DFT results

## W2MoSe2S4 (P3m1)
r2SCAN+rVV10 shifted to the HSE06 gap results
static index of refraction (electronic only): 3.39
ε$_{inf}$: 11.5
refractive index n (λ = 589 nm): 4.18
birefringence in the long-wavelength limit: 0.750
birefringence at 589 nm: 1.507
direct-transition absorption onset at α = 1 × 10⁴ cm⁻¹: 1.91 eV

## PoCl6F2 (P-1)
r2SCAN shifted to the HSE06 gap + SOC results
static index of refraction (electronic only): 2.14
ε$_{inf}$: 4.57
refractive index n (λ = 589 nm): 2.36
birefringence in the long-wavelength limit: 0.648
birefringence at 589 nm: 0.889
direct-transition absorption onset at α = 1 × 10⁴ cm⁻¹: 1.66 eV

## AmCsCl$_{6}$ (R$\bar{3}$m, No. 166)
r2SCAN+rVV10 shifted to the HSE06 gap results
static index of refraction (electronic only): 2.07
ε$_{inf}$: 4.28
refractive index n (λ = 589 nm): 2.60
birefringence in the long-wavelength limit: 0.049
birefringence at 589 nm: 0.330
direct-transition absorption onset at α = 1 × 10⁴ cm⁻¹: 1.69 eV

## cesium hexabromotungstate(V) (C2/c, No. 15)
r2SCAN+U+rVV10 shifted to the HSE06 gap results
static index of refraction (electronic only): 2.37
ε$_{inf}$: 5.61
refractive index n (λ = 589 nm): 2.29
birefringence in the long-wavelength limit: 0.131
birefringence at 589 nm: 0.460
direct-transition absorption onset at α = 1 × 10⁴ cm⁻¹: 1.32 eV

## IrCaSiO$_{6}$ (P$\bar{3}$1c, No. 163)
r2SCAN shifted to the HSE06 gap results
static index of refraction (electronic only): 2.41
ε$_{inf}$: 5.82
refractive index n (λ = 589 nm): 3.19
birefringence in the long-wavelength limit: 0.457
birefringence at 589 nm: 1.798
direct-transition absorption onset at α = 1 × 10⁴ cm⁻¹: 1.82 eV

## francium chloride (Pm$\bar{3}$m, No. 221)
r2SCAN+rVV10 shifted to the HSE06 gap results
static index of refraction (electronic only): 1.74
ε$_{inf}$: 3.04
refractive index n (λ = 589 nm): 1.77
reciprocal dispersive power: 47
direct-transition absorption onset at α = 1 × 10⁴ cm⁻¹: 5.95 eV
calculated absorption edge offset above E$_{g}$: 0.02 eV

## Rh$_{3}$Ca$_{2}$O$_{8}$ (C2/m, No. 12)
r2SCAN shifted to the HSE06 gap results
static index of refraction (electronic only): 2.92
ε$_{inf}$: 8.50
refractive index n (λ = 589 nm): 2.02
birefringence in the long-wavelength limit: 1.110
birefringence at 589 nm: 0.610
direct-transition absorption onset at α = 1 × 10⁴ cm⁻¹: 1.58 eV

## C$_{16}$H$_{26}$Cl$_{2}$N$_{2}$O$_{16}$ (P$\bar{1}$, No. 2)
r2SCAN+rVV10 shifted to the HSE06 gap results
static index of refraction (electronic only): 1.68
ε$_{inf}$: 2.83
refractive index n (λ = 589 nm): 1.72
birefringence in the long-wavelength limit: 0.278
birefringence at 589 nm: 0.327
reciprocal dispersive power: 25

## ErB3H12 (#226)
r2SCAN shifted to the HSE06 gap results
remark: 4f levels left out
static index of refraction (electronic only): 1.64
ε$_{inf}$: 2.68
refractive index n (λ = 589 nm): 1.66
reciprocal dispersive power: 35
direct-transition absorption onset at α = 1 × 10⁴ cm⁻¹: 5.97 eV
calculated absorption edge offset above E$_{g}$: 0.00 eV

## MgV$_{4}$O$_{20}$P$_{4}$ (P1, No. 1)
r2SCAN+U shifted to the HSE06 gap results
static index of refraction (electronic only): 1.97
ε$_{inf}$: 3.89
refractive index n (λ = 589 nm): 1.98
birefringence in the long-wavelength limit: 0.143
birefringence at 589 nm: 0.284
direct-transition absorption onset at α = 1 × 10⁴ cm⁻¹: 2.02 eV

## Pu$_{3}$BiK$_{4}$S$_{8}$ (R$\bar{3}$m, No. 166)
r2SCAN+rVV10 shifted to the HSE06 gap results
static index of refraction (electronic only): 2.26
ε$_{inf}$: 5.09
refractive index n (λ = 589 nm): 2.39
birefringence in the long-wavelength limit: 0.227
birefringence at 589 nm: 0.318
direct-transition absorption onset at α = 1 × 10⁴ cm⁻¹: 2.61 eV

## CaAl2S4 (Cccm)
r2SCAN shifted to the HSE06 gap results
static index of refraction (electronic only): 2.13
ε$_{inf}$: 4.55
refractive index n (λ = 589 nm): 2.20
birefringence in the long-wavelength limit: 0.065
birefringence at 589 nm: 0.071
reciprocal dispersive power: 26

## HfNpNa$_{2}$N$_{4}$ (P2/m, No. 10)
r2SCAN shifted to the HSE06 gap results
static index of refraction (electronic only): 2.61
ε$_{inf}$: 6.79
refractive index n (λ = 589 nm): 2.85
birefringence in the long-wavelength limit: 0.691
birefringence at 589 nm: 0.910
direct-transition absorption onset at α = 1 × 10⁴ cm⁻¹: 2.56 eV

## IrCoKSe$_{3}$ (P2$_{1}$/m, No. 11)
r2SCAN shifted to the HSE06 gap results
static index of refraction (electronic only): 2.81
ε$_{inf}$: 7.90
refractive index n (λ = 589 nm): 3.25
birefringence in the long-wavelength limit: 0.546
birefringence at 589 nm: 0.973
direct-transition absorption onset at α = 1 × 10⁴ cm⁻¹: 2.00 eV

## TaSc$_{2}$BiO$_{8}$ (Cmmm, No. 65)
r2SCAN shifted to the HSE06 gap results
static index of refraction (electronic only): 2.19
ε$_{inf}$: 4.81
refractive index n (λ = 589 nm): 2.32
birefringence in the long-wavelength limit: 0.254
birefringence at 589 nm: 0.328
direct-transition absorption onset at α = 1 × 10⁴ cm⁻¹: 2.53 eV

## C19H13Br2N3O2 (C2/c)
r2SCAN+rVV10 shifted to the HSE06 gap results
static index of refraction (electronic only): 1.85
ε$_{inf}$: 3.41
refractive index n (λ = 589 nm): 1.92
birefringence in the long-wavelength limit: 0.477
birefringence at 589 nm: 0.566
reciprocal dispersive power: 13

## KBeAlH6 (P312)
r2SCAN shifted to the HSE06 gap results
static index of refraction (electronic only): 1.80
ε$_{inf}$: 3.24
refractive index n (λ = 589 nm): 1.84
birefringence in the long-wavelength limit: 0.108
birefringence at 589 nm: 0.126
reciprocal dispersive power: 26

## Al(OH)$_{2}$At·2H$_{2}$O (C2/c, No. 15)
r2SCAN+rVV10 shifted to the HSE06 gap results
static index of refraction (electronic only): 1.72
ε$_{inf}$: 2.97
refractive index n (λ = 589 nm): 1.76
birefringence in the long-wavelength limit: 0.061
birefringence at 589 nm: 0.064
reciprocal dispersive power: 29

## AlTlPo$_{2}$ (I4/mcm, No. 140)
r2SCAN shifted to the HSE06 gap + SOC results
static index of refraction (electronic only): 4.01
ε$_{inf}$: 16.1
refractive index n (λ = 589 nm): 4.10
birefringence in the long-wavelength limit: 0.002
birefringence at 589 nm: 0.642
direct-transition absorption onset at α = 1 × 10⁴ cm⁻¹: 0.59 eV

## ScCl$_{5}$ (P2/m, No. 10)
r2SCAN+rVV10 shifted to the HSE06 gap results
static index of refraction (electronic only): 1.78
ε$_{inf}$: 3.17
refractive index n (λ = 589 nm): 1.82
birefringence in the long-wavelength limit: 0.126
birefringence at 589 nm: 0.130
reciprocal dispersive power: 27

## TlCsB$_{2}$Cl$_{8}$ (R$\bar{3}$, No. 148)
r2SCAN+rVV10 shifted to the HSE06 gap results
static index of refraction (electronic only): 1.73
ε$_{inf}$: 3.00
refractive index n (λ = 589 nm): 1.76
birefringence in the long-wavelength limit: 0.007
birefringence at 589 nm: 0.008
reciprocal dispersive power: 41

## Cr$_{2}$Sr$_{2}$O$_{7}$ (P$\bar{1}$, No. 2)
r2SCAN+U shifted to the HSE06 gap results
static index of refraction (electronic only): 2.02
ε$_{inf}$: 4.09
refractive index n (λ = 589 nm): 2.20
birefringence in the long-wavelength limit: 0.050
birefringence at 589 nm: 0.168
direct-transition absorption onset at α = 1 × 10⁴ cm⁻¹: 2.30 eV

## InCu$_{2}$KF$_{8}$ (I422, No. 97)
r2SCAN shifted to the HSE06 gap results
static index of refraction (electronic only): 1.50
ε$_{inf}$: 2.26
refractive index n (λ = 589 nm): 1.51
birefringence in the long-wavelength limit: 0.021
birefringence at 589 nm: 0.024
reciprocal dispersive power: 69

## HfGaSbO$_{6}$ (P4$_{2}$nm, No. 102)
r2SCAN shifted to the HSE06 gap results
static index of refraction (electronic only): 1.96
ε$_{inf}$: 3.85
refractive index n (λ = 589 nm): 1.99
birefringence in the long-wavelength limit: 0.098
birefringence at 589 nm: 0.101
reciprocal dispersive power: 43